{"formula": "GeO₈SnTi₂", "sg": "R3m", "xc": "WC", "remark": "doubtful: it includes the strain energy of another functional's geometry", "formation energy referenced to the R3m phases of GeTi₃O₈ and GeSn₃O₈ [meV/atom]": -19.11}
{"formula": "GeO₈Sn₂Ti", "sg": "R3m", "xc": "rigid-ion Morse (force field)", "remark": "doubtful: the cell and its end members may not have kept one structure", "formation energy referenced to the R3m phases of GeTi₃O₈ and GeSn₃O₈ [meV/atom]": -9.233}